First-principles data

1. AgCu7 [Fm-3m]: EAM (force field) cell volume per atom 13 Å^3/atom